Ru7Co (space group P-6m2), (11-20) surface, 5.4 Å film
functional: PBEsol
DOS near E_F (about ±0.2 eV): 1.532 states/eV per atom
degree of spin polarisation around E_F: -4.67 %
maximum local spin moment: 1.672 μB

tetragonal Ca3Y(110) (space group P4/nmm, #129), film 8.0 angstroms in thickness
functional: r2SCAN
DOS near E_F (about ±0.2 eV): 1.228 states/eV per atom

MgZr2In (space group I4/mmm), (100) surface, 8.7 Å film
functional: r2SCAN+SOC
DOS near E_F (about ±0.2 eV): 0.986 states/eV per atom

trigonal Nb3W2Mo4(10-10) (space group P-3m1, #164), film 3.9 angstroms in thickness
functional: PBEsol
remark: doubtful
DOS near E_F (about ±0.2 eV): 1.010 states/eV per atom

monoclinic La2Ni3Si2(110) (space group C2/m, #12), film 10.4 angstroms in thickness
functional: HSE06
DOS near E_F (about ±0.2 eV): 0.436 states/eV per atom

tetragonal Ti5ZnSb2(101) (space group I4/mcm, #140), film 6.9 angstroms in thickness
functional: LDA
DOS near E_F (about ±0.2 eV): 1.303 states/eV per atom

monoclinic Ag2In3(110) (space group C2/m, #12), film 9.0 angstroms in thickness
functional: HSE06
remark: doubtful
DOS near E_F (about ±0.2 eV): 0.284 states/eV per atom

hexagonal Sc2TiZn6(10-10) (space group P6/mmm, #191), film 19.2 angstroms in thickness
functional: r2SCAN
DOS near E_F (about ±0.2 eV): 0.585 states/eV per atom
degree of spin polarisation around E_F: 2.04 %
maximum local spin moment: 0.985 μB

TaCoNi2, (100) thin film, roughly 7 Å in thickness, outermost Co sites occupied by Mn
functional: HSE06
DOS near E_F (about ±0.2 eV): 0.331 states/eV per atom
degree of spin polarisation around E_F: -2.76 %
maximum local spin moment: 4.237 μB

V8Mo4Cr (space group C2/m), (100) surface, 8.5 Å film
functional: HSE06
DOS near E_F (about ±0.2 eV): 0.626 states/eV per atom

Ta5W4Zn, (101) thin film, approximately 13 Å thick, {510} in cubic notation, with vanadium replacing the outermost tantalum
functional: PBEsol
DOS near E_F (about ±0.2 eV): 0.741 states/eV per atom
degree of spin polarisation around E_F: 9.24 %
maximum local spin moment: 1.608 μB

monoclinic NbVSb4(010) (space group Cm, #8), film 3.6 angstroms in thickness
functional: HISS
DOS near E_F (about ±0.2 eV): 0.187 states/eV per atom
degree of spin polarisation around E_F: -12.10 %
maximum local spin moment: 2.528 μB

orthorhombic Sr2Rh3Sb4(001) (space group Fmmm, #69), film 19.9 angstroms in thickness
functional: r2SCAN+SOC
DOS near E_F (about ±0.2 eV): 0.537 states/eV per atom

tetragonal Fe4CoPt3(100) (space group I4/mmm, #139), film 7.5 angstroms in thickness
functional: HSE06
remark: doubtful: the cells may be in different spin or electronic states, so their differences needn't come from the stated change
DOS near E_F (about ±0.2 eV): 0.273 states/eV per atom
degree of spin polarisation around E_F: -46.18 %
maximum local spin moment: 3.528 μB

tetragonal Ti2TaIr(110) (space group P4/mmm, #123), film 4.4 angstroms in thickness
functional: WC
DOS near E_F (about ±0.2 eV): 1.089 states/eV per atom

FeNiGe (space group P63/mmc), (10-10) surface, 10.4 Å film
functional: optB88-vdW
remark: not the ground state
DOS near E_F (about ±0.2 eV): 0.870 states/eV per atom
degree of spin polarisation around E_F: -46.96 %
maximum local spin moment: 2.504 μB